According to r2SCAN, rhombohedral In5AgSeS7 (space group R3m) has an E_f of -0.71 eV atom⁻¹.
According to r2SCAN, tetragonal Sr2VS4 (space group I4/mmm) has an E_f of -1.74 eV atom⁻¹.
According to PET-OMat-S (machine-learned potential), tetragonal NpPSe (space group P4/nmm) has an E_f of -0.96 eV atom⁻¹.
At the AM05 level, tetragonal Zr4Ti4Ag3Au (space group I4mm) (remark: doubtful: it includes the strain energy of another functional's geometry) shows an E_f of -0.15 eV atom⁻¹.
At the HSE06 level, triclinic Pd3P2O8 (space group P-1) shows an E_f of -1.47 eV atom⁻¹.
According to HSE06, InAlS2 (space group R-3m) (remark: doubtful: it includes the strain energy of another functional's geometry) has an E_f of -0.80 eV atom⁻¹.
According to HSE06, cubic KBaP (space group F-43m) has an E_f of -0.78 eV atom⁻¹.
At the SOGGA level, orthorhombic MgCrCo2B4 (space group Pmmm) (remark: doubtful: it includes the strain energy of another functional's geometry) shows an E_f of -0.39 eV atom⁻¹.
At the SevenNet-l3i5 (machine-learned potential) level, orthorhombic CoNi3 (space group Pmmn) shows an E_f of 0.01 eV atom⁻¹.
At the PBEsol level, tetragonal Cs4TaNb3N8 (space group P-4) shows an E_f of -0.94 eV atom⁻¹.
According to SOGGA, orthorhombic Ni3Cu2Zn3 (space group Immm) (remark: doubtful: it includes the strain energy of another functional's geometry) has an E_f of -0.17 eV atom⁻¹.
At the r2SCAN level, monoclinic Rh6Cu3AlIn2 (space group C2/m) shows an E_f of -0.30 eV atom⁻¹.
According to TM, monoclinic C12H32N2O9 (space group C2) (remark: doubtful: it includes the strain energy of another functional's geometry) has an E_f of -0.44 eV atom⁻¹.
At the SCAN+rVV10 level, SnMoTe4 (space group Cm) (remark: doubtful: it includes the strain energy of another functional's geometry) shows an E_f of 0.00 eV atom⁻¹.
At the PBEsol+D3(BJ) level, tetragonal BeCdSnO4 (space group I-4) (remark: doubtful: it includes the strain energy of another functional's geometry) shows an E_f of -1.73 eV atom⁻¹.
At the r2SCAN+rVV10 level, B2 TiNi (space group Pm-3m) shows an E_f of -0.33 eV atom⁻¹. As measured, TiNi (Pm-3m) has a formation enthalpy of -67.7 kJ/mol (B2, 298.15 K, calorimetry).
At the MACE-MPA-0 (machine-learned potential) level, rhombohedral LiIrGe2O6 (space group R3) shows an E_f of -1.46 eV atom⁻¹.
According to r2SCAN-L, orthorhombic LaLuO3 (space group Imma) has an E_f of -3.67 eV atom⁻¹.
According to r2SCAN, orthorhombic La2NiFeSi4 (space group Amm2) has an E_f of -0.69 eV atom⁻¹.
According to r2SCAN, monoclinic FeCo2Pt5 (space group Cm) has an E_f of -0.21 eV atom⁻¹.
At the r2SCAN level, Sc4In3S (space group Cmmm) shows an E_f of -0.75 eV atom⁻¹.
At the optPBE-vdW level, A15 Cr3Pt (space group Pm-3n) shows an E_f of 0.00 eV atom⁻¹.
At the r2SCAN level, orthorhombic ZrW3Si2 (space group Fmm2) shows an E_f of -0.25 eV atom⁻¹.
According to r2SCAN, monoclinic La2Sc4Sb2S (space group Cm) has an E_f of -1.01 eV atom⁻¹.
According to optB88-vdW, Mg4Hf4Cu3AgCd4 (space group P-43m) (remark: doubtful: it includes the strain energy of another functional's geometry) has an E_f of -0.04 eV atom⁻¹.
At the LDA level, hexagonal TaNi3Ge2 (space group P63/mmc) (remark: doubtful: it includes the strain energy of another functional's geometry) shows an E_f of -0.39 eV atom⁻¹.
According to PET-OMAD-S (machine-learned potential), rhombohedral MoAl5 (space group R-3c) has an E_f of -0.23 eV atom⁻¹.
According to SevenNet-l3i5 (machine-learned potential), tetragonal TiCrFe2Ir2Al2 (space group P-4m2) (remark: not the ground state) has an E_f of -0.54 eV atom⁻¹.
According to rev-vdW-DF2, trigonal ZrSn3S5Te3 (space group P3m1) has an E_f of -0.56 eV atom⁻¹.
According to PBEsol, TiInCl6 (space group R-3) has an E_f of -1.37 eV atom⁻¹.
According to vdW-DF3-opt1, Y4BiS3 (space group I4/mmm) has an E_f of -1.81 eV atom⁻¹.
According to PBEsol, tetragonal La2CuAu3Sn4 (space group P-4m2) has an E_f of -0.61 eV atom⁻¹.